DFT results

compound  symmetry  system  functional  remark  work function [eV]
PrCd2  -  (10-10)-oriented film, thickness ≈ 9 Å  MGGAC  -  4.24
SrCaSi4  I-4m2  (100) surface plane, slab thickness = 10.8 Å  LDA  -  3.12
heterogenite-3R (HCoO2)  -  (11-20) surface plane, slab thickness = 11.4 Å  PBEsol  doubtful  4.88
ScAsTe  Pnma  (010) surface plane, slab thickness = 9.7 Å  HISS  -  4.91
Ta2W9Mo  -  (10-10)-oriented film, thickness ≈ 8 Å, indexed as {211} in the underlying cubic cell, Re substituted for the outermost W  PBEsol  -  4.50
Y4SeS2  R-3m  (10-11) surface, 16.6 Å film  r²SCAN+D3(BJ)  -  3.45
Mo2STe3  -  As substituting for Te (site 2 of 3) in a sheet, 1 in 18  r2SCAN  doubtful  5.35
CoPtNi2  P4mm  (110) surface, 3.7 Å film  HSE06  doubtful  4.89